First-principles data

| Formula | Space group | Case | Method | Result |
|---|---|---|---|---|
| Bi₃GeVMoO₁₂ | Fdd2, #43 | - | HSE | calculated band gap 3.96 eV |
| Ti₂HfN₂ | Immm, #71 | - | r²SCAN | energy of formation -1.68 eV/atom |
| Zr2V2C3 | C2/m | - | r²SCAN | shear modulus 135 GPa; Young's modulus 332 GPa |
| In₅Pt₃ | C2/m, #12 | - | r²SCAN | volume 20.8 Å³/atom |
| AgHf₃C₂ | P6₃/mmc, #194 | - | r²SCAN | bulk modulus 149 GPa |
| ThHfO4 | I41/a | - | HSE | calculated least direct gap 6.65 eV; calculated band gap with spin-orbit coupling 6.48 eV |
| NiCaSr (0 1 0) surface | Cmcm, #63 | spin polarization neglected | r2SCAN+rVV10 | surface energy 0.45 J/m2 |
| yttrium metaborate (0 0 1) surface | C2/c, #15 | - | r²SCAN | ionization energy 6.16 eV |
| chalcopyrite BeSiAs₂ | I4̄2d, #122 | - | HSE | net moment 0.00 μB/atom |
| BeCoP | Pnma, #62 | - | r²SCAN | density 5.04 g/cm³; cohesive energy 4.38 eV/atom; states at Fermi level 0.415 per eV per atom |
| Rb2ZnSnTe4 | I-42m | - | HSE | calculated least direct gap 1.80 eV; calculated band gap with spin-orbit coupling 1.19 eV |
| Ti2Ga5Ge | P-4m2 | - | r²SCAN | net moment 0.00 μB/atom |